r²SCAN predicts that Tl6Ge2O7 in P-3 has an E_f of -1.2 eV per atom.